Simulation summary

When Cd5I4P2 (C222) is calculated with a fit to the RPA's screening (on r²SCAN's bands), the inverse range of the screening is 1.15 Å⁻¹.

We ran a fit to the RPA's screening (on r²SCAN's bands) on Br4H4IIn4N (P-4) and found that its inverse range of the screening is 1.15 Å⁻¹.

We ran a fit to the RPA's screening (on r²SCAN's bands) on GaAl2F7 (Pmc21) and found that its inverse range of the screening is 1.13 Å⁻¹.

We ran a fit to the RPA's screening (on r²SCAN's bands) on O3Rh2 (Pbcn) and found that its inverse range of the screening is 1.50 Å⁻¹.

When AlBO3 (Cc) is calculated with a fit to the RPA's screening (on r²SCAN's bands), the inverse range of the screening is 1.44 Å⁻¹.

When Cu2ZnSiSe4 (I-4) is calculated with a fit to the RPA's screening (on r²SCAN's bands), the inverse range of the screening is 1.24 Å⁻¹.

We ran a fit to the RPA's screening (on r²SCAN's bands) on Ge2I2Te (R-3m) and found that its inverse range of the screening is 1.15 Å⁻¹.

We ran a fit to the RPA's screening (on r²SCAN's bands) on GaNaSb4 (F222) and found that its inverse range of the screening is 1.10 Å⁻¹.

When AgI-IV is calculated with a fit to the RPA's screening (on r²SCAN's bands), the inverse range of the screening is 1.24 Å⁻¹.

When H4PdSr (C2/c) is calculated with a fit to the RPA's screening (on r²SCAN's bands), the inverse range of the screening is 1.27 Å⁻¹.

We ran a fit to the RPA's screening (on r²SCAN's bands) on S5Sb3Tl (P2_1/c) and found that its inverse range of the screening is 1.21 Å⁻¹.

We ran a fit to the RPA's screening (on r²SCAN's bands) on InS (Pnma) and found that its inverse range of the screening is 1.20 Å⁻¹.

When Ba3Zn7O10 (Cmc21) is calculated with a fit to the RPA's screening (on r²SCAN's bands), the inverse range of the screening is 1.37 Å⁻¹.

When Al2S3 (Pnma) is calculated with a fit to the RPA's screening (on r²SCAN's bands), the inverse range of the screening is 1.25 Å⁻¹.

We ran a fit to the RPA's screening (on r²SCAN's bands) on O5Sc2Zn2 (R3m) and found that its inverse range of the screening is 1.42 Å⁻¹.

When alpha-NbO2 is calculated with a fit to the RPA's screening (on r²SCAN's bands), the inverse range of the screening is 1.38 Å⁻¹.

When PbSnS2 (Pmc21) is calculated with a fit to the RPA's screening (on r²SCAN's bands), the inverse range of the screening is 1.22 Å⁻¹.

We ran a fit to the RPA's screening (on r²SCAN's bands) on As5K2LiSi4Te2 (Cmc2_1) and found that its inverse range of the screening is 1.14 Å⁻¹.

We ran a fit to the RPA's screening (on r²SCAN's bands) on AlNO12Si3Ti3 (R3) and found that its inverse range of the screening is 1.43 Å⁻¹.

We ran a fit to the RPA's screening (on r²SCAN's bands) on MgSi3C2N2 (Pmn21) and found that its inverse range of the screening is 1.41 Å⁻¹.

We ran a fit to the RPA's screening (on r²SCAN's bands) on As2BeSi (P-42c) and found that its inverse range of the screening is 1.24 Å⁻¹.

We ran a fit to the RPA's screening (on r²SCAN's bands) on As3LiSi2 (Cmc2_1) and found that its inverse range of the screening is 1.18 Å⁻¹.

When calcium ferrite-type Al2CaO4 is calculated with a fit to the RPA's screening (on r²SCAN's bands), the inverse range of the screening is 1.50 Å⁻¹.

We ran a fit to the RPA's screening (on r²SCAN's bands) on Ga2GeN4Zn (Pmn2_1) and found that its inverse range of the screening is 1.41 Å⁻¹.

When ZnAl2S4 (Fd-3m) is calculated with a fit to the RPA's screening (on r²SCAN's bands), the inverse range of the screening is 1.30 Å⁻¹.

We ran a fit to the RPA's screening (on r²SCAN's bands) on CsO3Ta (P4mm) and found that its inverse range of the screening is 1.32 Å⁻¹.

When BO2Tl (R-3) is calculated with a fit to the RPA's screening (on r²SCAN's bands), the inverse range of the screening is 1.26 Å⁻¹.

When ordered Hg0.75Zn0.25Au2O4 (P-4) is calculated with a fit to the RPA's screening (on r²SCAN's bands), the inverse range of the screening is 1.42 Å⁻¹.

When TlNbO2Br2 (Amm2) is calculated with a fit to the RPA's screening (on r²SCAN's bands), the inverse range of the screening is 1.22 Å⁻¹.

When Cd2SiTe4 (I-4) is calculated with a fit to the RPA's screening (on r²SCAN's bands), the inverse range of the screening is 1.16 Å⁻¹.

We ran a fit to the RPA's screening (on r²SCAN's bands) on F2NbO2Tl (Cc) and found that its inverse range of the screening is 1.26 Å⁻¹.

We ran a fit to the RPA's screening (on r²SCAN's bands) on AlBaO6TiY (Pc) and found that its inverse range of the screening is 1.45 Å⁻¹.